Compound	Symmetry	Theory	Remark	Formation energy referenced to the Cm phases of SnGe4Si7 and SnC4Si7 [meV per atom]
SnGeC3Si7	Cm	r2SCAN	doubtful: it includes the strain energy of another functional's geometry	9.614